First-principles data

crystal & symmetry & case & functional & result \\
\hline
HfTiMo2N2 & Pm & neutral Ti-on-Hf antisite, 24-atom cell & r2SCAN & average nearest-neighbor outward relaxation at the defect site -0.051 Å; maximum host-atom displacement 0.054 Å \\
Ag2GaSnSe4 & I-4 & neutral Ga antisite on the Sn site, 40-atom host supercell & r2SCAN & average nearest-neighbor outward relaxation at the defect site -0.269 Å; maximum host-atom displacement 0.274 Å \\
LaBi2AlO6 & R3 & neutral La antisite on the Bi site (site 1 of 2), 30-atom host supercell & r2SCAN & average nearest-neighbor outward relaxation at the defect site 0.012 Å; maximum host-atom displacement 0.189 Å \\
V12Ga3Sn & Pmmm & neutral V vacancy (site 4 of 5), 32-atom cell & r2SCAN & average nearest-neighbor outward relaxation at the defect site 0.038 Å; maximum host-atom displacement 0.150 Å \\
Cu2Ge & P4/nmm & neutral Cu vacancy (12-fold site), 24-atom host supercell & r2SCAN & average nearest-neighbor outward relaxation at the defect site -0.047 Å; maximum host-atom displacement 0.105 Å \\
Au4In10Bi & P-1 & neutral Au vacancy (site 1 of 2), 30-atom host supercell & r2SCAN & average nearest-neighbor outward relaxation at the defect site -0.135 Å; maximum host-atom displacement 0.369 Å \\
Pb4SnZnTe6 & P1 & neutral Te vacancy (next to 3 Pb, 2 Sn and 1 Zn), 36-atom host supercell & PBEsol & average nearest-neighbor outward relaxation at the defect site -0.002 Å; maximum host-atom displacement 0.655 Å \\
Si5C3 & I-42m & neutral C vacancy (site 1 of 2), 40-atom host supercell & r2SCAN & average nearest-neighbor outward relaxation at the defect site 0.046 Å; maximum host-atom displacement 0.148 Å \\
IrCo3Ni4 & C2/m & neutral Ni vacancy (next to 5 Co, 1 Ir and 6 Ni), 32-atom host supercell & PBEsol & average nearest-neighbor outward relaxation at the defect site -0.017 Å; maximum host-atom displacement 0.038 Å \\
Mo3ReS5Se3 & Cm & neutral S vacancy (site 1 of 5), 24-atom cell & r2SCAN+rVV10 & average nearest-neighbor outward relaxation at the defect site -0.016 Å \\
V2Ru3Ir3 & P-6m2 & neutral vanadium antisite on the Ru site, 24-atom host supercell & r2SCAN & average nearest-neighbor outward relaxation at the defect site 0.016 Å; maximum host-atom displacement 0.239 Å \\
SnCo3Ge2 & P6/mmm & neutral Sn vacancy, 36-atom host supercell & r2SCAN & average nearest-neighbor outward relaxation at the defect site -0.078 Å; maximum host-atom displacement 0.078 Å \\